First-principles data

DFT-r2SCAN gives Pt<sub>9</sub>ZrHf<sub>2</sub> (space group P4/mmm, No. 123) an unscreened free-carrier plasma energy ħω_p of 2.27 eV, a lowest plasmon energy of 13.32 eV, an interband absorption onset energy of 0.73 eV, an opaque-surface solar absorptance α<sub>sol</sub> of 44 %, a T<sub>lum</sub> (film thickness 10 nm) of 14 % and a width of the energy range where the principal components of Re ε differ in sign of 0.00 eV.

DFT-r2SCAN predicts that AlCu<sub>2</sub>Pd<sub>3</sub> (space group Cmmm, No. 65) has an unscreened free-carrier plasma energy ħω_p of 5.19 eV, a smallest eigenvalue of the unscreened plasma frequency tensor of 4.84 eV, a −ε′/ε″ (633 nm) of 0.59, an opaque-surface solar absorptance α<sub>sol</sub> of 35 %, a T<sub>lum</sub> (film thickness 10 nm) of 31 % and a width of the energy range where the principal components of Re ε differ in sign of 0.00 eV.

DFT-r2SCAN predicts that Ni<sub>2</sub>YbP<sub>2</sub> (space group I4/mmm, No. 139) has an unscreened free-carrier plasma energy ħω_p of 4.29 eV, a smallest eigenvalue of the unscreened plasma frequency tensor of 3.95 eV, a lowest plasmon energy of 17.75 eV, an opaque-surface solar absorptance α<sub>sol</sub> of 48 %, a T<sub>lum</sub> (film thickness 10 nm) of 37 % and a width of the energy range where the principal components of Re ε differ in sign of 0.00 eV.

DFT-r2SCAN gives Ti<sub>8</sub>O<sub>2</sub>N<sub>3</sub> (space group C2/m, No. 12) an unscreened free-carrier plasma energy ħω_p of 2.60 eV, a smallest eigenvalue of the unscreened plasma frequency tensor of 2.26 eV, a lowest plasmon energy of 14.29 eV, a −ε′/ε″ (633 nm) of 0.18, an opaque-surface solar absorptance α<sub>sol</sub> of 39 % and a T<sub>lum</sub> (film thickness 10 nm) of 20 %.

DFT-r2SCAN predicts that Rh2NiSn (space group I4/mmm) has an unscreened free-carrier plasma energy ħω_p of 5.09 eV, a smallest eigenvalue of the unscreened plasma frequency tensor of 4.47 eV, a lowest plasmon energy of 16.50 eV, a −ε′/ε″ (633 nm) of 0.07, an opaque-surface solar absorptance α<sub>sol</sub> of 39 % and a T<sub>lum</sub> (film thickness 10 nm) of 20 %.

DFT-r2SCAN gives Zn<sub>3</sub>Sm (space group Pnma, No. 62) an unscreened free-carrier plasma energy ħω_p of 3.43 eV, a smallest eigenvalue of the unscreened plasma frequency tensor of 3.33 eV, a lowest plasmon energy of 13.10 eV, a −ε′/ε″ (633 nm) of 0.00, an opaque-surface solar absorptance α<sub>sol</sub> of 40 % and a T<sub>lum</sub> (film thickness 10 nm) of 22 %.

DFT-r2SCAN predicts that Mo<sub>5</sub>Ti<sub>4</sub> (space group C2/m, No. 12) has an unscreened free-carrier plasma energy ħω_p of 3.77 eV, a smallest eigenvalue of the unscreened plasma frequency tensor of 3.52 eV, a lowest plasmon energy of 10.68 eV, a −ε′/ε″ (633 nm) of 0.04, an opaque-surface solar absorptance α<sub>sol</sub> of 36 % and a T<sub>lum</sub> (film thickness 10 nm) of 16 %.

DFT-r2SCAN predicts that SnRu<sub>6</sub>Nb<sub>5</sub> (space group Immm, No. 71) has an unscreened free-carrier plasma energy ħω_p of 3.15 eV, a smallest eigenvalue of the unscreened plasma frequency tensor of 2.44 eV, a lowest plasmon energy of 15.37 eV, an opaque-surface solar absorptance α<sub>sol</sub> of 40 %, a T<sub>lum</sub> (film thickness 10 nm) of 12 % and a width of the energy range where the principal components of Re ε differ in sign of 0.00 eV.

DFT-r2SCAN gives GaCu<sub>2</sub>Mg (space group Fm-3m, No. 225) an unscreened free-carrier plasma energy ħω_p of 7.94 eV, a lowest plasmon energy of 14.66 eV, an opaque-surface solar absorptance α<sub>sol</sub> of 30 %, a T<sub>lum</sub> (film thickness 10 nm) of 16 % and an average interband contribution to Im(ε) in the 800–2500 nm range of 9.2.

DFT-r2SCAN predicts that TlAgCa (space group P-6m2, No. 187) has an unscreened free-carrier plasma energy ħω_p of 5.23 eV, a smallest eigenvalue of the unscreened plasma frequency tensor of 4.76 eV, a lowest plasmon energy of 1.90 eV, an above-plasmon transparency window width of 0.00 eV, a −ε′/ε″ (633 nm) of 0.77 and an opaque-surface solar absorptance α<sub>sol</sub> of 34 %.

r2SCAN+rVV10 predicts that Bi<sub>3</sub>InMgLa (space group P2<sub>1</sub>/m, No. 11) has an unscreened free-carrier plasma energy ħω_p of 3.32 eV, a smallest eigenvalue of the unscreened plasma frequency tensor of 1.34 eV, a lowest plasmon energy of 11.28 eV, an opaque-surface solar absorptance α<sub>sol</sub> of 46 %, a T<sub>lum</sub> (film thickness 10 nm) of 18 % and a width of the energy range where the principal components of Re ε differ in sign of 0.63 eV.

DFT-r2SCAN predicts that SnInCaSr (space group F-43m, No. 216) has an unscreened free-carrier plasma energy ħω_p of 5.75 eV, a lowest plasmon energy of 11.12 eV, a −ε′/ε″ (633 nm) of 0.87, an opaque-surface solar absorptance α<sub>sol</sub> of 33 %, a T<sub>lum</sub> (film thickness 10 nm) of 43 % and an average interband contribution to Im(ε) in the 800–2500 nm range of 19.

DFT-r2SCAN predicts that AgZn3Ga12 (space group C2/m) has an unscreened free-carrier plasma energy ħω_p of 8.28 eV, a smallest eigenvalue of the unscreened plasma frequency tensor of 7.85 eV, a lowest plasmon energy of 13.48 eV, a −ε′/ε″ (633 nm) of 1.8, an opaque-surface solar absorptance α<sub>sol</sub> of 11 % and a T<sub>lum</sub> (film thickness 10 nm) of 11 %.

DFT-r2SCAN predicts that NiAuAl4 (space group P4/mmm) has an unscreened free-carrier plasma energy ħω_p of 7.08 eV, a smallest eigenvalue of the unscreened plasma frequency tensor of 6.63 eV, a lowest plasmon energy of 2.30 eV, an above-plasmon transparency window width of 0.00 eV, a −ε′/ε″ (633 nm) of 1.9 and an opaque-surface solar absorptance α<sub>sol</sub> of 29 %.

DFT-r2SCAN gives GaPt<sub>5</sub>Mg<sub>2</sub>B<sub>2</sub> (space group P4/mbm, No. 127) an unscreened free-carrier plasma energy ħω_p of 4.83 eV, a smallest eigenvalue of the unscreened plasma frequency tensor of 3.46 eV, a lowest plasmon energy of 15.91 eV, a −ε′/ε″ (633 nm) of 0.08, an opaque-surface solar absorptance α<sub>sol</sub> of 40 % and a T<sub>lum</sub> (film thickness 10 nm) of 27 %.

DFT-r2SCAN predicts that CrFeCoSi (space group F-43m) has an unscreened free-carrier plasma energy ħω_p of 2.34 eV, a lowest plasmon energy of 21.77 eV, an opaque-surface solar absorptance α<sub>sol</sub> of 48 %, a T<sub>lum</sub> (film thickness 10 nm) of 18 % and an average interband contribution to Im(ε) in the 800–2500 nm range of 25.